Calculated properties

With rev-vdW-DF2, we obtain for PtSSe [P3m1, #156] (ordering with P3m1 symmetry, 38% of pairs unlike) a density of states within about 0.4 eV of the Fermi level of 0.203 states/eV per atom.
With rSCAN, we obtain for MnP-type FeAs [Pnma, #62] a density of states within about 0.4 eV of the Fermi level of 0.217 states/eV per atom and a largest spin moment on one atom of 1.662 μB. In the lab, it shows an ordered moment of 0.5 μB (MnP type, for Fe, double helix magnetic order).
Calculations on Hf2ZrNbO8 [Pmm2] (-0.8% biaxial strain in the (001) plane) with PBE (remark: doubtful) yield a density of states within about 0.4 eV of the Fermi level of 0.311 states/eV per atom.
Calculations on Ta4Pb4C5Ge3 [P3m1, #156] with rev-vdW-DF2 yield a density of states within about 0.4 eV of the Fermi level of 0.545 states/eV per atom.
With PBEsol, we obtain for PdPt2Co3O6 [C2/m] a density of states within about 0.4 eV of the Fermi level of 0.270 states/eV per atom.
With PBEsol, we obtain for Sr2FeO3F [P4/nmm, #129] (nonmagnetic calculation) (remark: doubtful) a density of states within about 0.4 eV of the Fermi level of 0.596 states/eV per atom.
Calculations on Ti3ReS8 [P-6m2, #187] (using the Mo3ReS8 cell parameters) with PBE+D3(BJ) (remark: doubtful) yield a density of states within about 0.4 eV of the Fermi level of 0.424 states/eV per atom and a spin polarisation near the Fermi level of 4.27 %.
With r2SCAN, we obtain for LaYRu6Sn4 [P6/mmm, #191] a density of states within about 0.4 eV of the Fermi level of 0.848 states/eV per atom, a spin polarisation near the Fermi level of -25.37 % and a largest spin moment on one atom of 0.616 μB.
With LDA, we obtain for Fe3Ni3Se8 [C2/m, #12] a density of states within about 0.4 eV of the Fermi level of 0.840 states/eV per atom, a spin polarisation near the Fermi level of -12.42 % and a largest spin moment on one atom of 0.694 μB.
Calculations on Ti3Ta3Al2C4 [P3m1, #156] with WC yield a density of states within about 0.4 eV of the Fermi level of 0.359 states/eV per atom.
With PBE, we obtain for TaVS5 [Pmm2] (at 3 GPa) (remark: doubtful) a density of states within about 0.4 eV of the Fermi level of 0.580 states/eV per atom, a spin polarisation near the Fermi level of 35.35 % and a largest spin moment on one atom of 1.216 μB.
Calculations on Si6Ge5Sn [P3m1, #156] with PW91 yield a density of states within about 0.4 eV of the Fermi level of 0.075 states/eV per atom.
Calculations on Ni4B3 [C2/c, #15] with PBE+rVV10L yield a density of states within about 0.4 eV of the Fermi level of 0.424 states/eV per atom.
Calculations on CsMoF3 [Pm-3m, #221] with PBEsol (remark: doubtful) yield a density of states within about 0.4 eV of the Fermi level of 0.886 states/eV per atom.
Calculations on MnFeNi2 [P4/mmm] with PBE yield a density of states within about 0.4 eV of the Fermi level of 0.876 states/eV per atom and a largest spin moment on one atom of 3.204 μB.
Calculations on MnOsPtGa [R3m] with PBE yield a density of states within about 0.4 eV of the Fermi level of 0.624 states/eV per atom and a largest spin moment on one atom of 3.431 μB.
With PBE+D3(BJ), we obtain for SnMo2ReS8 [P-6m2] a density of states within about 0.4 eV of the Fermi level of 0.266 states/eV per atom, a spin polarisation near the Fermi level of 11.44 % and a largest spin moment on one atom of 0.377 μB.
With PBE, we obtain for Hf2TiVN4 [P2/m, #10] (-2.4% equibiaxial strain in (001)) a density of states within about 0.4 eV of the Fermi level of 0.369 states/eV per atom, a largest spin moment on one atom of 1.081 μB, an energy relative to the unstrained cell of 19.46 meV/atom and a mean in-plane stress, positive in tension of -12.62 GPa.
With r²SCAN+rVV10, we obtain for AlB2As3 [P3m1] a density of states within about 0.4 eV of the Fermi level of 0.188 states/eV per atom.
With r2SCAN, we obtain for TaW2MoSe8 [P3m1] (-3.6% biaxial strain in the (0001) plane) a density of states within about 0.4 eV of the Fermi level of 0.227 states/eV per atom.
With optB88-vdW, we obtain for SnPbSi4Ge6 [Pm, #6] (biaxially strained by -4.5% in the (010) plane, cell otherwise fixed) a density of states within about 0.4 eV of the Fermi level of 0.052 states/eV per atom, an energy relative to the unstrained cell of 50.03 meV/atom and a mean in-plane stress, positive in tension of -7.755 GPa.
With PBE, we obtain for TaNbW2Se8 [P-6m2, #187] (-1.5% strain applied along the [11-20] axis) a density of states within about 0.4 eV of the Fermi level of 0.372 states/eV per atom.
Calculations on Ta4BC [P4/nbm, #125] with PBEsol yield a density of states within about 0.4 eV of the Fermi level of 0.430 states/eV per atom and an energy relative to the I422 order of -5.890 meV/atom.
Calculations on La2Zn17 [R-3m] (+1.5% uniaxial strain along [1-100]) with PBE yield a density of states within about 0.4 eV of the Fermi level of 0.278 states/eV per atom, an energy relative to the unstrained cell of 1.234 meV/atom and a uniaxial stress, positive in tension of 1.803 GPa.